DFT results

crystal & symmetry & theory & bulk modulus [GPa] \\
\hline
InNaRb$_{2}$ICl$_{3}$ & Pm & GGA-PBEsol & 14 \\